Computed values

- Si-doped Σ11 (332)[1-10] symmetric tilt grain boundary in bcc W, area per solute atom of 0.94 nm²: RPBE (remark: the same calculation in r2SCAN missed its lab check) min E_seg vs. substitutional solute in bulk W (E_seg < 0: segregation favored) -1.16 eV